1. Mg4InTe30O65 (R-3, #148): r2SCAN meta-GGA (remark: the magnetic order is undecided) total magnetic moment per atom 0.0 μB/atom